DFT results

## Al3Sc(111) / TaN(0001) (WC type, N-terminated) coincidence interface containing interstitial F, preferred interstitial site, one solute in every 0.87 nm², 1:4 surface cells coincident, 0° twist, TaN lattice strained by -1.6% and -1.6%
DFT-r2SCAN results
remark: not checked against measurements; an idealized interface, with no sites tried inside the TaN
ΔE_seg (bulk interstitial reference in Al3Sc, negative = segregation favored): -1.13 eV